DFT results

Compound & Symmetry & Method & Remark & Formation energy referenced to the I4/mmm phases of Rh₄Cu₅ and Rh₄Ag₅ [meV atom⁻¹] \\
\hline
Rh₄Cu₂Ag₃ & Immm, orthorhombic & r²SCAN+rVV10 & doubtful: it includes the strain energy of another functional's geometry & 40.83 \\